{"formula": "RuAl (ruthenium aluminide)", "sg": "Pm-3m, No. 221", "case": "antimony atoms randomly occupying aluminum lattice sites, 25.0 per 100 lattice sites, or 50% of the Al sites", "xc": "DFT-PBEsol", "shortest Al–Al distance [angstrom]": 2.89, "d_min(Al–Sb) [angstrom]": 2.97, "d_min(Al–Ru) [angstrom]": 2.52, "shortest Sb–Sb distance [angstrom]": 3.04, "d_min(Sb–Ru) [angstrom]": 2.56, "shortest Ru–Ru distance [angstrom]": 2.99}